Calculated properties

Task: estimate the HSE06 on r²SCAN geometries result for an O atom (bonded to 3 Ga and 1 Zn; 3.90 Å from the defect) at interstitial H (charge -1; as H on metal; nearest metals Zn at 1.7 Å, In at 2.1 Å, Zn at 2.9 Å, Ga at 3.0 Å and In at 3.2 Å) in InGaZnO4 in the amorphous phase (remark: such values missed their lab check; a learned potential made the glass; usually not the lowest form at this charge; includes a lasting rearrangement of the glass).
Answer: quadrupole coupling C_Q of ¹⁷O -2.19 MHz

Q: What does LAK on r²SCAN geometries give for an O atom (bonded to 3 In; 3.86 Å from the defect) at interstitial H (charge +1; as a hydroxyl; nearest metals In at 2.7 Å, In at 2.7 Å, In at 2.8 Å, In at 3.2 Å and Ga at 3.4 Å) in a-In–Ga–Zn–O with cation ratio In:Ga:Zn = 2:1:1 (remark: such values missed their lab check; a learned potential made the glass)?
A: The quadrupole coupling C_Q of ¹⁷O is 3.80 MHz.